{"formula": "IrO2", "sg": "P4_2/mnm", "case": "rutile-type structure, in tension along [110], other stresses relaxed", "xc": "DFT-PBEsol", "remark": "not checked against measurements; in r2SCAN an instability sets in before the peak", "nominal tensile strain at the stress maximum [%]": 15}
{"formula": "AlTi", "sg": "P4/mmm", "case": "L10 structure, in tension along [110], other stresses relaxed", "xc": "RPBE", "remark": "not checked against measurements; in r2SCAN an instability sets in before the peak", "nominal tensile strain at the stress maximum [%]": 13.8}
{"formula": "CdS", "sg": "F-43m", "case": "in tension along [111], other stresses relaxed", "xc": "DFT-PBEsol", "remark": "not checked against measurements", "nominal tensile strain at the stress maximum [%]": 17.5}
{"formula": "CdSe", "sg": "P6_3mc", "case": "wurtzite structure, in tension along [0001], other stresses relaxed", "xc": "RPBE", "remark": "not checked against measurements", "nominal tensile strain at the stress maximum [%]": 12.5}
{"formula": "Be", "sg": "P6_3/mmc", "case": "in tension along [0001], other stresses relaxed", "xc": "RPBE", "remark": "not checked against measurements", "nominal tensile strain at the stress maximum [%]": 15}
{"formula": "Al3Ti", "sg": "I4/mmm", "case": "D022 structure, in tension along [100], other stresses relaxed", "xc": "DFT (r2SCAN)", "remark": "not checked against measurements", "nominal tensile strain at the stress maximum [%]": 12.5}
{"formula": "O2Ti", "sg": "P4_2/mnm", "case": "rutile-type structure, in tension along [001], other stresses relaxed", "xc": "DFT (r2SCAN)", "remark": "not checked against measurements; in r2SCAN an instability sets in before the peak", "nominal tensile strain at the stress maximum [%]": 35}
{"formula": "P", "sg": "Cmce", "case": "black-phosphorus-type structure, axes a < c < b, in tension along [100], other stresses relaxed", "xc": "optB88-vdW", "remark": "not checked against measurements; in r2SCAN+rVV10 an instability sets in before the peak", "nominal tensile strain at the stress maximum [%]": 25}
{"formula": "NiSi2", "sg": "Fm-3m", "case": "fluorite-type structure, in tension along [111], other stresses relaxed", "xc": "RPBE", "remark": "not checked against measurements; in r2SCAN an instability sets in before the peak", "nominal tensile strain at the stress maximum [%]": 28.6}
{"formula": "CoFe", "sg": "Pm-3m", "case": "in tension along [110], other stresses relaxed", "xc": "RPBE", "remark": "not checked against measurements; in PBEsol an instability sets in before the peak", "nominal tensile strain at the stress maximum [%]": 27.5}
{"formula": "NTa", "sg": "P-6m2", "case": "WC-type structure, in tension along [2-1-13], other stresses relaxed", "xc": "DFT (r2SCAN)", "remark": "not checked against measurements; in r2SCAN an instability sets in before the peak", "nominal tensile strain at the stress maximum [%]": 17.5}
{"formula": "CSi", "sg": "P6_3mc", "case": "6H polytype, in tension along [0001], other stresses relaxed", "xc": "RPBE", "remark": "not checked against measurements", "nominal tensile strain at the stress maximum [%]": 15}
{"formula": "AlAs", "sg": "F-43m", "case": "in tension along [211], other stresses relaxed", "xc": "DFT-PBEsol", "remark": "not checked against measurements", "nominal tensile strain at the stress maximum [%]": 20}
{"formula": "Sn", "sg": "I41/amd", "case": "white-tin-type structure, in tension along [001], other stresses relaxed", "xc": "DFT-PBEsol", "remark": "not checked against measurements; in r2SCAN an instability sets in before the peak", "nominal tensile strain at the stress maximum [%]": 16.2}
{"formula": "AlN", "sg": "F-43m", "case": "in tension along [110], other stresses relaxed", "xc": "DFT-PBEsol", "remark": "not checked against measurements", "nominal tensile strain at the stress maximum [%]": 17.5}
{"formula": "Al3V", "sg": "I4/mmm", "case": "D022 structure, in tension along [100], other stresses relaxed", "xc": "DFT-PBEsol", "remark": "not checked against measurements; in r2SCAN an instability sets in before the peak", "nominal tensile strain at the stress maximum [%]": 13.8}